Crystal; Symmetry; System; Theory; Remark; Result
Ba₂CaIn₂P₄; C2/m, No. 12; at 300 K; r2SCAN+rVV10; -; "κ_L,a 1.8 W/m-K; b-axis lattice thermal conductivity 3.4 W/m-K; κ_lat (c axis) 1.7 W/m-K"
K(HF)(H₂PO₄); P2₁/c, No. 14; -; r²SCAN; without LO-TO splitting; ω_max(Γ) 3035 cm^-1
CaPtF₆; R3̄, No. 148; at 300 K; r²SCAN; -; "intragranular κ_lat along the a axis (grain size 100 nm) 1.5 W/m-K; b-axis lattice thermal conductivity of a single 100 nm grain 1.5 W/m-K; κ_L along c in a single 100 nm grain 2.1 W/m-K"
Sr₂O(CN₂); R3̄m, No. 166; free holes; HSE06 + SOC; -; "Seebeck coefficient at 300 K and a carrier concentration of 1e+18 cm⁻³ 629 μV K⁻¹; Seebeck coefficient at 300 K and a carrier concentration of 1e+19 cm⁻³ 432 μV K⁻¹; Seebeck coefficient at 300 K and a carrier concentration of 1e+20 cm⁻³ 247 μV K⁻¹; Seebeck coefficient at 300 K and a carrier concentration of 1e+21 cm⁻³ 110 μV K⁻¹"
tetragonal Ru₂Si₃; -; negative charge carriers (e⁻); HSE06 + SOC; -; "Seebeck coefficient at 900 K and a carrier concentration of 1e+18 cm⁻³ -304 μV K⁻¹; Seebeck coefficient at 900 K and a carrier concentration of 1e+19 cm⁻³ -503 μV K⁻¹; Seebeck coefficient at 900 K and a carrier concentration of 1e+20 cm⁻³ -315 μV K⁻¹; Seebeck coefficient at 900 K and a carrier concentration of 1e+21 cm⁻³ -136 μV K⁻¹"
SrCaF2; R-3m; at 300 K; r²SCAN; -; "percentage ratio of third-order to harmonic forces under classical thermal sampling 28; 100 × τ_4ph⁻¹/τ_total⁻¹ for heat-carrying modes 8; coherences' conductivity κ_C as a percentage of total lattice thermal conductivity 2"
CuCd₂InS₄; I4̄2m, No. 121; -; r²SCAN; -; "vibrational free energy at 50 K 33 meV per atom; vibrational free energy at 100 K 28 meV per atom; vibrational free energy at 200 K 7 meV per atom; vibrational free energy at 298 K -24 meV per atom; vibrational free energy at 600 K -162 meV per atom; vibrational free energy at 1000 K -404 meV per atom"
Mn₂TiTe₆; C2/m, No. 12; at 300 K; r2SCAN+rVV10; "metallic, and in good metals electrons carry most of the heat; the lattice part leaves out scattering by electrons, so may be too high"; "phonon thermal conductivity (κ_ph) 2.9 W/m-K; monoisotopic lattice thermal conductivity 3.0 W/m-K; lattice thermal conductivity at a grain size of 100 nm 2.1 W/m-K; phonon thermal diffusivity 2.0 mm²/s; volumetric heat capacity at constant volume 1.45 MJ/(m³ K); heat-capacity-weighted phonon–phonon linewidth in per cent of frequency 1.7"